| crystal | space group | system | theory | remark | result |
|---|---|---|---|---|---|
| TiMo4Ge3 | I4/mmm | - | DFT-HSE06 | without LO-TO splitting | ω_max(Γ) 290 1/cm |
| CsKTeSe | P3m1 | +2.4% uniaxial strain along [11-20] | mTASK | - | electron effective mass 0.48 m0 |
| InPS₃Se | P1, no. 1 | - | DFT-r2SCAN | doubtful | electron effective mass 1.10 m0 |
| Nb₈Ni₃Au | C2/m, no. 12 | - | DFT-HSE06 | - | calculated bandgap energy 0.00 eV |